First-principles data

Formula	Symmetry	System	Theory	Result
W2GaC	R-3m, no. 166	-	DFT-r2SCAN	calculated band gap 0.00 eV
CoAu2SnIn	P3m1	spins ferromagnetic	TM	density of states N(E) averaged over approximately EF ± 0.4 eV 0.543 states/eV per atom; spin polarisation near the Fermi level -47.44 %; largest atomic spin magnetic moment 1.326 μ_B
VPd2	Immm, no. 71	+2% (010) biaxial strain	DFT-r2SCAN	d_max from Pd to its first coordination shell 2.861 Å; out-of-plane strain normal to (010) -2.750 %
In3BN4	Imm2	-	PET-MAD-S 1.6 (machine-learned potential)	E_f 0.04 eV per atom